Computed values

beta-Si3N4, Pt at the Si position (Pt_Si), charge -1, spin 1/2, about C1 symmetry, nucleus: N with 2 Si at 1.66 to 1.67 Å and 1 Pt at 1.97 Å, 1.97 Å from the atom with the most spin; DD-PBE0 on HSE06 geometries; ¹⁴N isotropic hyperfine coupling constant: 3.93 MHz; axial part b of the ¹⁴N hyperfine interaction (A∥ = a_iso + 2b): 2.98 MHz; e²Qq/h (¹⁴N): -2.05 MHz; spin density integrated over the atom's Voronoi cell: 0.053 electrons